We ran PBE on MoN in P6_3/mmc and found that its average DOS within approximately ±0.4 eV of the Fermi level is 0.427 states/eV per atom.

When a Sb_S center (site 3 of 4) in NbW3S8 in P-6m2 (1 in every 24 substituted) is calculated with PBE+D3(BJ) (remark: doubtful), the average DOS within approximately ±0.4 eV of the Fermi level is 0.306 states/eV per atom.

When Ta substituting for Ti in FeB-type TiSi in Pnma (25% Ta) is calculated with PBE (remark: doubtful: the average over energy may be far from the value at the Fermi level itself, and can even change the other way), the average DOS within approximately ±0.4 eV of the Fermi level is 0.456 states/eV per atom.

When ZrAg5Sn2 in Pmm2 is calculated with r2SCAN, the average DOS within approximately ±0.4 eV of the Fermi level is 0.389 states/eV per atom.

We ran r²SCAN+D3(BJ)-ATM on AcH2 in Fm-3m and found that its average DOS within approximately ±0.4 eV of the Fermi level is 0.274 states/eV per atom.

When a Fe_W center in a sheet of VWS2Se2 (16.7% Fe-doped) is calculated with r2SCAN (remark: doubtful), the average DOS within approximately ±0.4 eV of the Fermi level is 0.353 states/eV per atom.

We ran PBEsol on a Cu_Ni center in Al3Ni2 in R-3m (25% Cu-doped) and found that its average DOS within approximately ±0.4 eV of the Fermi level is 0.593 states/eV per atom.

We ran AM05 on CsCl-type AlPd and found that its average DOS within approximately ±0.4 eV of the Fermi level is 0.311 states/eV per atom.

We ran PBEsol on the (11-20) surface of alpha-Zr in P63/mmc (9.6 Å film) and found that its average DOS within approximately ±0.4 eV of the Fermi level is 1.397 states/eV per atom.

We ran PBE on an As_P center (3-fold site) in MoNiP in P-62m (11.1% As-doped) and found that its average DOS within approximately ±0.4 eV of the Fermi level is 0.660 states/eV per atom.

When ordered Ta0.75Nb0.25NBr in P3m1 is calculated with PBE+D3(BJ), the average DOS within approximately ±0.4 eV of the Fermi level is 0.427 states/eV per atom and the energy of mixing ΔE_mix (reference states: NbNBr and TaNBr, both in space group P3m1) is 10.04 meV per atom.

We ran LDA on a Co_Ti^{0} center in Ti4Co7Ge6 in Im-3m (simulation box of 34 atoms) and found that its average DOS within approximately ±0.4 eV of the Fermi level is 0.697 states/eV per atom, its spin polarisation in the vicinity of the Fermi level is -5.36 %, its net spin magnetization integrated over the cell is 1.252 μ_B and its highest spin magnetic moment among all atomic sites is 0.841 μ_B.